DFT results

crystal & symmetry & system & theory & remark & result \\
\hline
gas-phase reaction cyclo[C(CH2CH3)CH2CH2CH2CH] → cyclo[C(CH2CH3)CHCH2CHCH] + H2 & - & - & CCSD(T)//PBE0-D3(BJ) & the same calculation in ωB97M-V missed its lab check on main-group barriers & transition-state enthalpy relative to reactants at 298 K, one step 248.0 kJ/mol \\
Pca2₁ Hf₀.₅Zr₀.₅O₂ with 3.12% Sr on cation sites, compensated by vacancies on 1.56% of O sites & - & (001) film, -2% epitaxial strain, one Zr₁₆Hf₁₅SrO₆₃ SQS supercell & PBEsol & not checked against measurements & average clamped static dielectric constant 22.9; static dielectric constant normal to the film at fixed strain 24.9; mean electronic dielectric constant 5.28; static relative permittivity εr along the long axis a at constant strain 20.0; εb at fixed strain (static) 23.6; εcc(0) at fixed strain, c being the polar axis 24.9 \\
amorphous InGaZnO4 of low density (5.53 g/cm³) & - & Ga atom (bonded to 4 O at 1.76 to 1.90 Å), defect-free, quenched sample 5 & LAK on r2SCAN geometries & such values missed their lab check; a learned potential made the glass & C_Q(⁷¹Ga) -26.5 MHz \\
organosilica glass (SiCOH) with Si:CH3 = 3:1 (model composition Si₃₀C₁₀O₅₅H₃₀) & - & one Cl2 molecule, guest stationary in the most stable position of one cell, its centre 2.51 Å from the nearest atom of the empty glass, nearest guest–host pair Cl–H at 2.92 Å & r2SCAN+rVV10 & the glass is a bond-switching model & highest harmonic frequency from the guest-only partial Hessian 550 cm⁻¹; harmonic vibrational frequency of the guest's 2nd highest mode with the glass atoms frozen 80 cm⁻¹; guest harm. vib. freq. (3rd highest, glass fixed) 70 cm⁻¹; 4th highest harmonic normal-mode frequency of the gas species with the glass network fixed 60 cm⁻¹; 5th highest harmonic normal-mode frequency of the gas species with the glass network fixed 60 cm⁻¹; 6th highest harmonic normal-mode frequency of the gas species with the glass network fixed 30 cm⁻¹ \\
LaRh₂Si₂ & I4/mmm & crystal structure from r2SCAN & LAK + Boltzmann transport with a constant mean free path & the same calculation in r2SCAN missed its lab check & 295 K Hall concentration (unsigned, from the mean Hall coefficient) 9.24 ×10²² cm⁻³; μH/λ at 295 K (mean free path λ in nm) 0.417 cm²/(V s) \\
BPSG with an atomic ratio B:P:Si = 3:2:14 (modeled as Si₂₈B₆P₄O₇₅) & - & one Ne atom, at one cell's bottleneck, in a ring of 5 Si, 1 B, 1 P and 7 O atoms, centred 2.25 Å from the nearest atom of the undisturbed glass, closest contact Ne to B 2.47 Å & r2SCAN on r2SCAN+rVV10 geometries & not checked against measurements; the glass is a bond-switching model & permeation energy barrier ΔE_perm (top of the easiest pathway through the glass, with the free gas as zero) 0.29 eV; bottleneck energy of the easiest diffusion path through the glass, relative to the most stable site 0.36 eV \\
loss of one I atom from adsorbed SiF₂I to the surface, forming SiF₂* and I*, on Si-terminated NiSi₂(111) & - & - & optB88-vdW//rev-vdW-DF2 & the same calculation in rev-vdW-DF2 missed its lab check & energy barrier for the surface reaction from the adsorbed initial state 0.68 eV \\
0.25 ML O(fcc)/Ir(111)-(2×2) & - & C atom (bonded to H and 2 C, and to Ir of the surface; C-C 1.49 to 1.54 Å, C-surface Ir 2.10 Å) of intact adsorbed pyrrole, θ = 0.98 nm⁻² & PBEsol ΔSCF on r2SCAN+rVV10 geometries & its lab check passed, but had no case like this; a bond of the surface opens & C 1s XPS peak position on a Fermi-referenced binding-energy scale calibrated with one measured line 283.81 eV \\
an O vacancy near the interface of SiO2 on Si0.75Ge0.25(001) strained to Si & - & 2.0 Å into the amorphous SiO2 from interface 1, total charge 0, reaction: Si-Si + H2O → Si-OH + H-Si & r2SCAN+rVV10 + transition-state theory with a kT/h prefactor & one path at one site in one model; not checked against measurements & base-10 logarithm of the zero-point-corrected forward rate in s⁻¹ at 125 °C 1.0; base-10 logarithm of the zero-point-corrected forward rate in s⁻¹ at 400 °C 6.1; log10 of the ZPE-corrected reverse rate constant in s⁻¹ at 125 °C -13.9; log10 of the ZPE-corrected reverse rate constant in s⁻¹ at 400 °C -2.7 \\
GaAs & F-43m & under a constant hydrostatic pressure of 8 GPa, in tension along [111], other stresses relaxed, stress and strain counted from the hydrostatic state & r²SCAN & - & lateral strain normal to both the tensile axis and [1-10] at 15% elongation -2.5 %; lateral strain normal to both the tensile axis and [1-10] at 17.5% elongation -2.7 %; lateral strain normal to both the tensile axis and [1-10] at 20% elongation -2.8 %; lateral strain normal to both the tensile axis and [1-10] at 21.4% elongation -2.9 %; lateral strain normal to both the tensile axis and [1-10] at 22.5% elongation -3.0 %; lateral strain normal to both the tensile axis and [1-10] at 23.8% elongation -3.0 % \\
gas-phase reaction Ga(MeCp) → Ga + MeCp & - & - & a collision-limit estimate on ωB97M(2)//PBE0-D3(BJ) & not checked against measurements & log10 of an upper bound on the high-pressure rate constant in s⁻¹ at 200 °C -21.9; log10 of an upper bound on the high-pressure rate constant in s⁻¹ at 300 °C -15.1; log10 of an upper bound on the high-pressure rate constant in s⁻¹ at 400 °C -10.4 \\
zinc-blende SiGe & F-43m & P on Ge's site next to a vacancy of Si, an ordered alloy, charge -1, spin 1, about C3v symmetry, nucleus: Ge with 4 Si at 2.40 to 2.41 Å, 4.09 Å from the atom with the most spin, mean of 3 alike & DD-PBE0 on HSE06 geometries & the ground state is unsure; the isotropic part lacks core polarization & a_iso(⁷³Ge) -3.95 MHz; b(⁷³Ge) (hyperfine tensor with A∥ = a + 2b) -0.76 MHz \\
gas-phase reaction HfI4 + SiH(OSiH3)3 → HfHI3 + SiI(OSiH3)3 & - & second reactant: a molecular model of a hydride; surface modeled: silica & transition-state theory with Eckart tunneling on ωB97M-V//ωB97X-D3(BJ) & not checked against measurements; another of the model's groups binds in the highest saddle, which may lie too low & log10 of the high-pressure-limit rate constant (cm³ molecule⁻¹ s⁻¹) at 100 °C -24.6; log10 of the high-pressure-limit rate constant (cm³ molecule⁻¹ s⁻¹) at 200 °C -22.8; log10 of the high-pressure-limit rate constant (cm³ molecule⁻¹ s⁻¹) at 300 °C -21.6; log10 of the high-pressure-limit rate constant (cm³ molecule⁻¹ s⁻¹) at 400 °C -20.7 \\
one Y atom on free-standing graphene with a six-atom hole (one ring) whose 6 rim atoms each carry one H & - & - & rev-vdW-DF2 on r2SCAN+rVV10 geometries & not checked against measurements & Eb for penetration through the sheet, from the landing site 1.14 eV \\
gaseous WF2Cl & - & name: chlorodifluorotungsten & B2GP-PLYP-D3(BJ)//ωB97X-D3(BJ) & not checked against measurements; a ground state's spin is unsure & adiabatic ionisation energy 8.33 eV \\
gas-phase dissociative electron attachment e⁻ + MoCp2F → MoCp2⁻ + F & - & - & r2SCAN-D4//ωB97X-D3(BJ) & not checked against measurements & Eth (thermochemical, 0 K) 4.11 eV \\
Si dangling bond (backed by two N and one O) with added F near the interface of Si2N2O on Si(001) & - & at a depth of 3.4 Å in amorphous Si₂N₂O from interface 2 & HSE06 & one site in one model; the site was built around H, so may be tight; a lower structure may be missing; not checked against measurements & fluorine binding energy (positive when bound, relative to the free atom) for a charge-conserving reaction at q = 0 5.84 eV; energy required to remove F as a free atom with EF at the top of the Si valence band 4.06 eV; dissociation energy to release a free F atom with the Fermi level at midgap of Si (positive if bound) 4.62 eV; F detachment energy to a free atom (electron chemical potential at the Si conduction band bottom, positive if bound) 5.18 eV \\
polar orthorhombic (Pca21) Hf0.5Zr0.5O2 with Sn on 6.25% of the cation sites & - & (001) film at 0% biaxial strain, one quasi-random Hf15Zr15Sn2O64 cell & r2SCAN+rVV10 & - & mean net Bader charge of Sn 2.60 e; mean net Bader charge of Hf 2.73 e; mean net Bader charge of Zr 2.69 e; mean net Bader charge of O -1.35 e \\
reaction 4/3 Al(C2H5)3(g) + NiCp(NO)(g) → NiAl(s) + 1/3 AlCp(g) + 2/3 CpH(g) + 4 C2H4(g) + 5/3 H2(g) + NO(g) & - & - & RPBE//rev-vdW-DF2 & this method missed its lab check, putting depositions too far uphill & electronic energy of reaction 3.06 eV; reaction free energy ΔG(T = 200 °C, pi = 1 bar for each gas) -0.90 eV; reaction free energy ΔG(T = 300 °C, pi = 1 bar for each gas) -1.61 eV; reaction free energy ΔG(T = 400 °C, pi = 1 bar for each gas) -2.30 eV \\
amorphous indium gallium zinc oxide with an atomic ratio of In:Ga:Zn = 1:1:2 & - & Zn atom (neighbours O at 1.93, 1.94 and 1.99 Å; H at 1.72 and 1.90 Å; nearest metal Ga at 2.91 Å; 1.72 Å from the defect) at an O vacancy holding two H (charge 0; as two H on metals; the missing O was bonded to 2 In and 2 Zn; nearest metals Zn at 1.8 Å, In at 2.2 Å, In at 2.4 Å, Zn at 3.0 Å and Ga at 3.4 Å) & LAK on r2SCAN geometries & such values missed their lab check; a learned potential made the glass & ⁶⁷Zn NMR quadrupolar coupling parameter C_Q 15.0 MHz; EFG asymmetry parameter η 0.47 \\
m-phase HfO₂ (P21/c) with a titanium content of 25% of all cations & - & relaxed lattice parameters and positions (zero stress), one Hf₂₄Ti₈O₆₄ SQS, no configurational averaging & r2SCAN+rVV10 & - & average clamped static dielectric constant 21.8; minimum principal value of the static relative permittivity tensor at fixed strain 16.4; intermediate principal clamped static permittivity ε^S 22.8; largest principal static dielectric constant at fixed strain 26.3 \\
adsorbed CH₂ on β-Si₃N₄(0001) with surface densities of 6.0 nm⁻² NH₂ and 6.0 nm⁻² NH & - & coverage 0.67 per nm², reacted: CH3 (with H from the surface, on N) & ωB97M-V//r2SCAN+rVV10 & not checked against measurements; other products may be lower & E_ads for reactive adsorption from the gas phase (negative if exothermic) -4.18 eV \\
Pca2_1 HfO₂ (101) slab in vacuum (8 cation layers) & - & polar axis along c, 5 H₂O adsorbed on each surface per 36 Å² cell & one-shot HSE06 on r2SCAN+rVV10 orbitals and geometries & not checked against measurements; it may have no barrier to the lower form; some molecules are loosely bound and turn easily; sensitive to the arrangement of H; only metastable & ionisation energy change ΔIE from the bare film (bulk band-edge reference, two-face average) 0.62 eV \\
encounter complex for gas-phase conversion of GaF₃ and Al(CH₃)₂Cl into GaClF₂ and Al(CH₃)₂F by ligand exchange & - & multiplicity = 1 & ωB97X-D3(BJ) & - & S − S(separated reactants) at 298 K and 1 bar -167.2 J/(mol K); Ga···C separation in the additional bonding contact between the reactants 2.02 angstrom; Mayer bond order (MBO) of the additional Ga–C bond linking the reactants 0.78; Hirshfeld partial charge summed over the first reactant's atoms -0.19 e \\
the antiphase boundary on (0 0 1) with displacement vector 1/2[1 0 0] in fluorite CoSi2 & - & - & r2SCAN + Landauer transport & this method missed its lab check on pure metals' clean boundaries & resistance-area product 1.25 fΩ m²; average electron reflection coefficient 49.7 %; Landauer conductance per unit area 0.3973 ×10¹⁵ S/m² \\
initially bare monoclinic ZrO2(-111), after replacing 3.0 O per nm² by 2 Br each & - & reaction O(surface) + Br2(g) → 2 Br(surface) + 1/2 O2(g), 1.33 nm² cell & HSE06//r2SCAN+rVV10 & not checked against measurements & ΔEr averaged over coverage from 0 to this value 0.02 eV \\
coherently strained Au film on bare MgO(100) & - & 2 ML film & r2SCAN+rVV10 & - & work function, φ 5.19 eV; d_min(first layer–O_sub) 2.60 angstrom; first-layer Bader charge per atom -0.08 e; magnitude of the Hirshfeld spin moment per top-layer atom 0.00 μ_B; d-band center of the top layer relative to the Fermi level -3.47 eV \\
SiF + Cl⁻ channel of DEA to gaseous SiFCl & - & - & ωB97M-V//ωB97X-D3(BJ) & not checked against measurements & Eth (thermochemical, 0 K) 1.16 eV \\
the gas-phase dissociative electron attachment e⁻ + Se(SiMe3)F → SeF + SiMe3⁻ & - & - & B2GP-PLYP-D3(BJ)//ωB97X-D3(BJ) & not checked against measurements & Eth (thermochemical, 0 K) 2.56 eV \\
neutral Si atom interacting with a neutral Ir atom in vacuum & - & lowest state found, referenced to the free atoms & scalar-relativistic PBE0 & not checked against measurements; lacks spin-orbit coupling, which matters here & V(r = 1.5 Å) 6.297 eV; V(r = 1.6 Å) 1.581 eV; V(r = 1.8 Å) -3.279 eV; V(r = 2 Å) -4.819 eV \\
amorphous indium gallium zinc oxide with an atomic ratio of In:Ga:Zn = 1:3:6 & - & O atom (bonded to 2 Ga and 1 Zn; 2.89 Å from the defect) at an O vacancy holding two H (charge 0; as two H on metals; the missing O was bonded to 1 Ga and 3 Zn; nearest metals Zn at 2.0 Å, Zn at 2.1 Å, Ga at 2.6 Å, Zn at 2.8 Å and Zn at 3.3 Å) & r²SCAN & such values missed their lab check; a learned potential made the glass & NQCC C_Q for ¹⁷O 5.61 MHz; EFG asymmetry parameter η 0.75 \\
amorphous In-Ga mixed oxide with a molar In-to-Ga ratio of 1:2 & - & O atom (bonded to 2 In and 1 Ga; 3.62 Å from the defect) at interstitial H (charge -1; as a hydroxyl; nearest metals In at 2.6 Å, In at 2.8 Å, Ga at 2.9 Å, Ga at 3.0 Å and Ga at 3.4 Å) & HSE06 on r2SCAN geometries & such values missed their lab check; a learned potential made the glass; metals trap two of the electrons, and in HSE06 such forms are almost never as stable as charge +1 & NQCC C_Q for ¹⁷O 5.17 MHz \\